Calculated properties

Compound & Space group & Case & Functional & Remark & Result \\
\hline
BaSi$_7$P$_{10}$ & P1 & point defect $\mathrm{V_{Si}}$, site 1a at 0.49 0.64 0.52, in the growth that favours it most & r2SCAN with HSE06 band edges & further charges may be stable & E$_f$(q = +2, E$_F$ = E$_{VBM}$) 1.24 eV; E$_f$(q = +1, E$_F$ = E$_{VBM}$) 2.02 eV; E$_f$(q = 0, E$_F$ = E$_{VBM}$) 1.48 eV; E$_f$(q = -1, E$_F$ = E$_{VBM}$) 2.85 eV; E$_f$(q = -2, E$_F$ = E$_{VBM}$) 3.70 eV; E$_f$(q = -3, E$_F$ = E$_{VBM}$) 5.95 eV \\
Pt$_5$InSi & P4/mmm & (001) surface, terminated by PtIn over 2 Pt and, on the other side, terminated by 2 Pt over Si & r2SCAN & - & mean specific surface energy 1.69 J m⁻²; tensile surface stress averaged over both faces and all in-plane directions 2.9 N/m \\
GaAs & - & point defect $\mathrm{Mo_{Ga}}$ & DD-RSH-CAM & - & emission linewidth at 300 K for hole capture by the 0 charge state 0.29 eV \\
LuCuS$_2$ & P3m1 & (20-21) surface, terminated by S over Lu, from the bulk band edges & r2SCAN & - & valence band maximum below the vacuum level 5.2 eV \\
ZnGaAlO4 & Imma & neutral Ga vacancy, Ga-rich & r2SCAN & - & unrelaxed formation energy E$_f$ 10.33 eV; ΔM$_{tot}$ 3 μ_B \\
Y2IrO6 & P21/c & (10-2) surface, ending in O over O and Y, from the bulk band edges & HSE06 & - & valence band maximum below the vacuum level 7.3 eV \\
3R-CuRhO$_2$ & - & point defect $\mathrm{Mg_{Cu}}$, in the growth that favours it most & r2SCAN with HSE06 band edges & further charges may be stable & E$_f$(q = +1, E$_F$ = E$_{VBM}$) 1.21 eV; E$_f$(q = 0, E$_F$ = E$_{VBM}$) 3.40 eV \\
CaMnP₂O₇ & No. 2 & (110) surface plane, outermost layer 2 O, subsurface Mn & r2SCAN+U & - & position of filled surface states above the valence band edge 0.32 eV; isotropic part of the surface stress tensor (positive for tension) 1.4 N/m \\
K$_2$CuNbS$_4$ & Fddd & (001) surface, terminated by K over 2 S, from the bulk band edges & r2SCAN+rVV10 & - & conduction band minimum below the vacuum level 2.6 eV \\
Ga$_2$TeSe$_2$ & I4$_1$md & (101) surface, terminated by a half-occupied layer of Ga over 3 Se, from the bulk band edges & HSE06 & - & conduction band minimum below the vacuum level 3.0 eV \\
Fe7Co & C2/m & (010) surface, ending in Fe7Co over Fe7Co & r2SCAN & - & workfunction 4.9 eV \\
Lu3B5O12 & Pmna & Pr on Lu's site, site 4e at 0.13 0 0, in the growth that favours it most & r2SCAN with HSE06 band edges & further charges may be stable & E$_f$(q = 0, E$_F$ = E$_{VBM}$) 0.81 eV \\